compound; symmetry; functional; result
Y5In2Ga2; Cmce, No. 64; DFT-r2SCAN; "interband contribution to ε_2 at 0.5 eV 61; interband contribution to ε_2 at 0.75 eV 41; interband contribution to ε_2 at 1 eV 33; interband contribution to ε_2 at 1.25 eV 32; interband contribution to ε_2 at 1.5 eV 24; interband contribution to ε_2 at 2 eV 12"
Heusler Fe2TiSn; Fm-3m; DFT-r2SCAN; "interband contribution to ε_2 at 0.5 eV 54; interband contribution to ε_2 at 0.75 eV 38; interband contribution to ε_2 at 1 eV 35; interband contribution to ε_2 at 1.25 eV 24; interband contribution to ε_2 at 1.5 eV 20; interband contribution to ε_2 at 2 eV 15"
YbRhB4; Pbam; DFT-r2SCAN; "interband contribution to ε_2 at 0.5 eV 53; interband contribution to ε_2 at 0.75 eV 37; interband contribution to ε_2 at 1 eV 30; interband contribution to ε_2 at 1.25 eV 21; interband contribution to ε_2 at 1.5 eV 15; interband contribution to ε_2 at 2 eV 17"
TbCoGa5; P4/mmm, No. 123; DFT-r2SCAN; "interband contribution to ε_2 at 0.5 eV 34; interband contribution to ε_2 at 0.75 eV 32; interband contribution to ε_2 at 1 eV 28; interband contribution to ε_2 at 1.25 eV 25; interband contribution to ε_2 at 1.5 eV 23; interband contribution to ε_2 at 2 eV 24"
Ta2C; Pbcn, No. 60; DFT-r2SCAN; "interband contribution to ε_2 at 3 eV 17; interband contribution to ε_2 at 5 eV 11"
Sr3Fe2SnO9; P-3m1; r2SCAN+U; "interband contribution to ε_2 at 3 eV 4.9; interband contribution to ε_2 at 5 eV 0.86"
Ru2CrSn; Fm-3m; DFT-r2SCAN; "interband contribution to ε_2 at 0.5 eV 0.83; interband contribution to ε_2 at 0.75 eV 7.8; interband contribution to ε_2 at 1 eV 16; interband contribution to ε_2 at 1.25 eV 38; interband contribution to ε_2 at 1.5 eV 36; interband contribution to ε_2 at 2 eV 38"
LaY2Pd2AgIn3; Amm2, No. 38; DFT-r2SCAN; "interband contribution to ε_2 at 3 eV 12; interband contribution to ε_2 at 5 eV 6.3"
Au2Sb; Cmcm, No. 63; DFT-r2SCAN; "interband contribution to ε_2 at 0.5 eV 98; interband contribution to ε_2 at 0.75 eV 75; interband contribution to ε_2 at 1 eV 52; interband contribution to ε_2 at 1.25 eV 34; interband contribution to ε_2 at 1.5 eV 30; interband contribution to ε_2 at 2 eV 19"
La2PtCuGe4; Amm2; DFT-r2SCAN; "interband contribution to ε_2 at 3 eV 14; interband contribution to ε_2 at 5 eV 8.1"
Ba2AuAs2; C2/m, No. 12; r2SCAN+rVV10; "interband contribution to ε_2 at 3 eV 11; interband contribution to ε_2 at 5 eV 7.0"
CoNiZnGe; F-43m, No. 216; DFT-r2SCAN; "interband contribution to ε_2 at 0.5 eV 8.5; interband contribution to ε_2 at 0.75 eV 7.8; interband contribution to ε_2 at 1 eV 10; interband contribution to ε_2 at 1.25 eV 11; interband contribution to ε_2 at 1.5 eV 11; interband contribution to ε_2 at 2 eV 14"
La4Ni2Au5; P2/m, No. 10; DFT-r2SCAN; "interband contribution to ε_2 at 3 eV 9.8; interband contribution to ε_2 at 5 eV 6.6"
BaCaPdSi3; Fmmm, No. 69; DFT-r2SCAN; "interband contribution to ε_2 at 0.5 eV 32; interband contribution to ε_2 at 0.75 eV 16; interband contribution to ε_2 at 1 eV 15; interband contribution to ε_2 at 1.25 eV 15; interband contribution to ε_2 at 1.5 eV 17; interband contribution to ε_2 at 2 eV 10"
Y2PdCuGa4; Amm2, No. 38; DFT-r2SCAN; "interband contribution to ε_2 at 3 eV 13; interband contribution to ε_2 at 5 eV 9.5"
V2Fe2Co2GeSi; P-4m2, No. 115; DFT-r2SCAN; "interband contribution to ε_2 at 0.5 eV 2.7; interband contribution to ε_2 at 0.75 eV 35; interband contribution to ε_2 at 1 eV 21; interband contribution to ε_2 at 1.25 eV 15; interband contribution to ε_2 at 1.5 eV 16; interband contribution to ε_2 at 2 eV 45"
La4Co2Pd; I-42d; DFT-r2SCAN; "interband contribution to ε_2 at 3 eV 14; interband contribution to ε_2 at 5 eV 6.0"
CaInSb; Cmcm, No. 63; r2SCAN+rVV10; "interband contribution to ε_2 at 3 eV 21; interband contribution to ε_2 at 5 eV 6.7"
Ti2Ni2Pt; P4/mbm, No. 127; DFT-r2SCAN; "interband contribution to ε_2 at 0.5 eV 56; interband contribution to ε_2 at 0.75 eV 49; interband contribution to ε_2 at 1 eV 50; interband contribution to ε_2 at 1.25 eV 30; interband contribution to ε_2 at 1.5 eV 23; interband contribution to ε_2 at 2 eV 20"
HfIrZn11; C2/m, No. 12; DFT-r2SCAN; "interband contribution to ε_2 at 0.5 eV 97; interband contribution to ε_2 at 0.75 eV 67; interband contribution to ε_2 at 1 eV 47; interband contribution to ε_2 at 1.25 eV 34; interband contribution to ε_2 at 1.5 eV 28; interband contribution to ε_2 at 2 eV 19"
Sc2RuAu; P4/mmm, No. 123; DFT-r2SCAN; "interband contribution to ε_2 at 3 eV 12; interband contribution to ε_2 at 5 eV 9.9"
Lu5Ge3O; P63/mcm, No. 193; DFT-r2SCAN; "interband contribution to ε_2 at 0.5 eV 37; interband contribution to ε_2 at 0.75 eV 18; interband contribution to ε_2 at 1 eV 19; interband contribution to ε_2 at 1.25 eV 19; interband contribution to ε_2 at 1.5 eV 18; interband contribution to ε_2 at 2 eV 13"
ErNiGe3; Cmmm, No. 65; DFT-r2SCAN; "interband contribution to ε_2 at 3 eV 15; interband contribution to ε_2 at 5 eV 11"
HfFe3Ge2; P63/mmc, No. 194; DFT-r2SCAN; "interband contribution to ε_2 at 0.5 eV 88; interband contribution to ε_2 at 0.75 eV 46; interband contribution to ε_2 at 1 eV 31; interband contribution to ε_2 at 1.25 eV 26; interband contribution to ε_2 at 1.5 eV 29; interband contribution to ε_2 at 2 eV 21"
Ca2IrPdP2; Pmc21, No. 26; DFT-r2SCAN; "interband contribution to ε_2 at 0.5 eV 21; interband contribution to ε_2 at 0.75 eV 11; interband contribution to ε_2 at 1 eV 15; interband contribution to ε_2 at 1.25 eV 12; interband contribution to ε_2 at 1.5 eV 14; interband contribution to ε_2 at 2 eV 11"
NiZr2Se4; Cm; DFT-r2SCAN; "interband contribution to ε_2 at 3 eV 11; interband contribution to ε_2 at 5 eV 8.2"
Sc8C4O; R-3m; DFT-r2SCAN; "interband contribution to ε_2 at 0.5 eV 19; interband contribution to ε_2 at 0.75 eV 19; interband contribution to ε_2 at 1 eV 13; interband contribution to ε_2 at 1.25 eV 9.9; interband contribution to ε_2 at 1.5 eV 12; interband contribution to ε_2 at 2 eV 12"
Mn2CoSi; I4/mmm, No. 139; DFT-r2SCAN; "interband contribution to ε_2 at 0.5 eV 32; interband contribution to ε_2 at 0.75 eV 24; interband contribution to ε_2 at 1 eV 21; interband contribution to ε_2 at 1.25 eV 16; interband contribution to ε_2 at 1.5 eV 18; interband contribution to ε_2 at 2 eV 19"
LaTiPt2Al; I-4m2, No. 119; DFT-r2SCAN; "interband contribution to ε_2 at 0.5 eV 61; interband contribution to ε_2 at 0.75 eV 61; interband contribution to ε_2 at 1 eV 35; interband contribution to ε_2 at 1.25 eV 24; interband contribution to ε_2 at 1.5 eV 23; interband contribution to ε_2 at 2 eV 21"
BaNi2Si2; Cmcm; DFT-r2SCAN; "interband contribution to ε_2 at 3 eV 7.8; interband contribution to ε_2 at 5 eV 5.8"
Pd2Au3Al2; C2/m, No. 12; DFT-r2SCAN; "interband contribution to ε_2 at 3 eV 8.6; interband contribution to ε_2 at 5 eV 5.7"
Pd2CuGe4; R-3m, No. 166; DFT-r2SCAN; "interband contribution to ε_2 at 3 eV 10; interband contribution to ε_2 at 5 eV 6.6"